DFT results

With r2SCAN, we obtain for SiGe4C (P3m1) (at 4.5 gigapascals) a DOS near EF (about ±0.2 eV) of 0.070 states/eV per atom. Calculations on Ru2RhNiAl4 (Pmm2) (-1% uniaxial strain parallel to [100]) with HISS yield a DOS near EF (about ±0.2 eV) of 0.141 states/eV per atom, an E_strain of 1.379 meV atom⁻¹ and a uniaxial stress (+ tensile, − compressive) of -3.453 GPa. With PBEsol, we obtain for HfWAu8 (Cmmm) a DOS near EF (about ±0.2 eV) of 0.516 states/eV per atom, an arithmetic mean of the Voigt and Reuss shear moduli of 44.08 GPa, a Hill-averaged Young's modulus of 122.3 GPa, a Poisson's ratio (Voigt–Reuss–Hill average) of 0.388, a speed of sound (longitudinal, polycrystalline) of 3.571 km/s and a transverse sound velocity vt of the polycrystalline aggregate of 1.530 km/s. Calculations on CsReCl6 (R-3) with r2SCAN+D3(BJ)-ATM yield a DOS near EF (about ±0.2 eV) of 0.552 states/eV per atom, a spin polarization near EF of 100 % and a highest spin magnetic moment among all atomic sites of 1.410 Bohr magnetons. Calculations on Ti2CN (Pnnm) (keeping the Zr2CN lattice) with r2SCAN+SOC yield a DOS near EF (about ±0.2 eV) of 0.413 states/eV per atom. Calculations on Mg7Zn (Fm-3m) with LDA (remark: doubtful: the k-mesh, or the interpolation on it, may be too coarse) yield a DOS near EF (about ±0.2 eV) of 0.437 states/eV per atom. Calculations on HfNbWC2 (R3m) with HSE06 yield a DOS near EF (about ±0.2 eV) of 0.220 states/eV per atom. With HSE06, we obtain for Au4Si (I-42m) (-4.5% uniaxial strain parallel to [110]) a DOS near EF (about ±0.2 eV) of 0.098 states/eV per atom and a uniaxial stress (+ tensile, − compressive) of -2.428 GPa. Calculations on CaCu2Ga3 (P6/mmm) with HISS yield a DOS near EF (about ±0.2 eV) of 0.237 states/eV per atom. Calculations on InAlPSb (R3m) (-2.4% (0001) biaxial strain) with PBEsol+D3(BJ) yield a DOS near EF (about ±0.2 eV) of 0.124 states/eV per atom. With MS-PBEl, we obtain for Ti6Si2P (P-62m) a DOS near EF (about ±0.2 eV) of 0.378 states/eV per atom. With r2SCAN+SOC, we obtain for La4Pd2Zn2BC (I4/mmm) (-1.2% uniaxial strain along [100]) a DOS near EF (about ±0.2 eV) of 0.581 states/eV per atom, an E_strain of 0.573 meV atom⁻¹ and a uniaxial stress (+ tensile, − compressive) of -0.643 GPa. With BLYP, we obtain for CaYSeS (R3m) a DOS near EF (about ±0.2 eV) of 0.402 states/eV per atom and an average electron speed at the Fermi level of 5.490 10⁵ m/s. With HSE03, we obtain for BaTeSe2 (P4mm) (-1% (001) biaxial strain) (remark: doubtful: the k-mesh, or the interpolation on it, may be too coarse) a DOS near EF (about ±0.2 eV) of 0.170 states/eV per atom. Calculations on ZrHfNbN3 (P3m1) (-0.75% (0001) biaxial strain) with optPBE-vdW yield a DOS near EF (about ±0.2 eV) of 0.359 states/eV per atom, an E_strain of 1.858 meV atom⁻¹ and a half-trace of the in-plane stress tensor (compression negative) of -3.274 GPa. Calculations on L12 Pt3Ag (Pm-3m) with optB88-vdW (remark: doubtful) yield a DOS near EF (about ±0.2 eV) of 0.979 states/eV per atom.